Calculated properties

- PtGe3O8 in P-421m: an optimally tuned hybrid (PBE-based) spread of the Wannier function that it's tuned on 0.77 Å²